Computed values

Task: estimate the GGA-PBEsol result for Ca1 In5 Pt1 (space group No. 123).
Answer: volume per atom 23.2 Å3/atom

Q: What does RPA@r2SCAN give for Cs2 H2 Pd1 (space group No. 139)?
A: The ΔEf is -0.29 eV/atom.